rutile GeO2 in P42/mnm, N on O's site next to a vacancy of O, charge +2, spin 1/2, about C2v symmetry | PBEsol on HSE06 geometries | spin population summed over all Ge atoms -0.02 electrons | spin population summed over all N atoms 0.76 electrons | spin population summed over all O atoms 0.26 electrons